Calculated properties

r2SCAN shifted to the HSE06 gap predicts that SrNpN3 (C2/m, No. 12) has an index of refraction at 589 nm along a principal axis tilted 12° from a of 3.18, a refractive index at 589 nm at 22° to the c axis of 3.38 and a refractive index n along [010] at λ = 589 nm of 3.42.